Simulation summary

Compound & Theory & Result \\
\hline
hexagonal YCuO$_2$(11-20)/cubic InP(100) junction & r²SCAN+rVV10 with HSE06 band edges & valence-band edge of YCuO$_2$ above that of InP -0.908 eV; conduction-band edge of YCuO$_2$ above that of InP 1.64 eV \\
hexagonal Na$_3$As(0001)/rhombohedral Ba$_3$P$_2$O$_8$(0001) junction & r²SCAN+rVV10 with HSE06 band edges & valence-band edge of Na$_3$As above that of Ba$_3$P$_2$O$_8$ 4.10 eV; conduction-band edge of Na$_3$As above that of Ba$_3$P$_2$O$_8$ -2.24 eV \\